Relaxed structures from a DFT study of the aqueous cleavage of the Si-N bond of Si(OH)2F-NHSiH3 (a cluster model of silicon nitride) by HF with HCl; 3 further explicit waters, its parts already together

They can include metastable forms and fragments. Learned potentials proposed many of the starting structures.

The reactants' complex (1 Cl, 2 F, 14 H, 1 N, 5 O and 2 Si atoms, singlet), relaxed in B3LYP-D4 in a continuum of water:
25
pbc="F F F"
O -1.858 0.019 0.816
Si -0.703 -0.494 1.779
O 0.007 -1.897 1.489
F -1.197 -0.532 3.3
N 0.526 0.842 1.81
Si -0.046 2.568 1.494
F -2.672 -1.25 -1.124
Cl 2.619 0.56 -0.484
O 1.249 -2.205 -0.829
O 0.271 1.099 -2.511
O -0.679 -1.315 -2.428
H -2.232 -0.517 0.017
H 0.466 -2.099 0.623
H 1.05 0.812 2.7
H -0.387 2.624 0.065
H -1.204 2.781 2.38
H 1.104 3.42 1.845
H 1.861 -1.427 -0.801
H 0.025 -1.768 -1.877
H 1.796 -2.987 -1.004
H 1.269 0.652 1.072
H 1.027 1.028 -1.88
H -0.334 1.74 -2.105
H -1.602 -1.304 -1.844
H -0.357 -0.351 -2.504

The products' complex (1 Cl, 2 F, 14 H, 1 N, 5 O and 2 Si atoms, singlet), relaxed in B3LYP-D4 in a continuum of water:
25
pbc="F F F"
O 0.097 0.008 -2.305
Si -1.471 0.308 -2.161
O -1.97 0.969 -0.787
F -1.953 1.284 -3.339
N 1.819 -0.917 0.922
Si 0.894 -2.342 0.24
F -2.233 -1.07 -2.457
Cl 0.034 0.448 3.136
O -2.462 -0.289 1.418
O -0.041 2.534 0.719
O 1.802 1.321 -0.804
H 1.943 -0.133 0.237
H -2.163 0.429 0.052
H 1.31 -0.493 1.741
H 1 -3.398 1.264
H -0.488 -1.875 0.057
H 1.561 -2.704 -1.022
H 2.514 1.874 -1.159
H 0.778 0.546 -1.802
H 2.759 -1.176 1.251
H -1.686 -0.113 2.006
H -0.01 1.972 1.526
H -0.785 2.163 0.204
H -2.473 -1.252 1.301
H 1.223 1.905 -0.239

An intermediate (1 Cl, 2 F, 14 H, 1 N, 5 O and 2 Si atoms, singlet), relaxed in B3LYP-D4 in a continuum of water:
25
pbc="F F F"
O 1.188 -1.392 -0.243
Si -0.035 -1.714 0.836
O -1.609 -1.181 0.624
F 0.326 -2.381 2.282
N 0.365 0.016 1.641
Si 2.099 0.413 2.001
F -0.366 -3.227 0.176
Cl -0.207 2.944 0.155
O -1.364 0.366 -2.927
O -2.301 0.98 -0.685
O 1.082 0.876 -1.942
H 1.388 -2.108 -0.867
H -2.213 -1.86 0.282
H 0.01 0.796 1.057
H 2.763 -0.823 2.456
H 2.089 1.429 3.074
H 2.702 0.946 0.769
H -1.591 0.977 -3.646
H -0.187 0.084 2.506
H -0.407 0.548 -2.7
H -2.082 0.166 -0.126
H -1.669 1.71 -0.373
H -1.987 0.74 -1.664
H 0.809 1.596 -1.331
H 1.198 0.1 -1.354

The reactants' complex (1 Cl, 2 F, 14 H, 1 N, 5 O and 2 Si atoms, singlet), relaxed in B3LYP-D4 in a continuum of water:
25
pbc="F F F"
O 0.047 -1.188 2.157
Si -0.378 -1.628 0.679
O -1.91 -1.471 0.244
F 0.006 -3.171 0.505
N 0.659 -0.801 -0.54
Si 1.372 -1.755 -1.935
F -3.276 0.494 1.219
Cl 0.598 1.695 2.843
O -1.676 2.174 0.801
O 2.674 0.594 0.737
O -0.741 1.387 -1.622
H 0.198 -0.237 2.43
H -2.491 -0.75 0.618
H 1.464 -0.302 -0.049
H 0.248 -2.474 -2.563
H 1.969 -0.745 -2.828
H 2.375 -2.661 -1.349
H -2.545 1.297 1.044
H -1.466 1.16 -2.228
H 0.109 -0.005 -0.96
H -0.927 2.064 1.444
H 2.143 1.075 1.413
H 3.023 1.285 0.153
H -0.174 2.001 -2.117
H -1.303 1.963 -0.096
